## pristine (0001) facet of Ru, ordered monolayer of the carboxylic acid C19H38O2 (R-COOH → RCOO* + ½ H2, R = octadecyl), coverage 5.29 molecules nm⁻², 1 per surface cell
optB88-vdW on rev-vdW-DF2 geometries results
remark: not checked against measurements; noisy by about 0.05 eV
bare-surface work function Φ_0: 5.32 eV